When LaRu2B2 (Fddd) is calculated with DFT-r2SCAN, the K<sub>0</sub> is 177 GPa.

We ran DFT-r2SCAN on Pt<sub>3</sub>CoV<sub>2</sub> (Cmmm) and found that its calculated energy band gap is 0.0 eV.

When TiGaInF<sub>6</sub> (C2) is calculated with r²SCAN+U, the volume per atom is 19 Å3/atom.

When RuNiZr<sub>4</sub> (I422) is calculated with DFT-r2SCAN, the average QTAIM atomic volume of Zr is 18.0 Å3, the average QTAIM atomic volume of Ni is 19.6 Å3 and the average QTAIM atomic volume of Ru is 24.4 Å3.